Calculated properties

DFT-LDA run on rock salt SSr (Fm-3m, #225) finished: formation energy = -2.32 eV per atom; vs lab value: formation enthalpy = -472.4 kJ/mol (298 K)
DFT (r2SCAN) run on Cd4SSe2Te (Pmm2, #25) finished: formation energy = -0.70 eV per atom
DFT (PBEsol) run on CrFeSeTe (P3m1) finished: formation energy = -0.06 eV per atom
DFT (PBEsol) run on AlAsBa2 (Amm2, #38) (remark: doubtful: it includes the strain energy of another functional's geometry) finished: formation energy = -0.65 eV per atom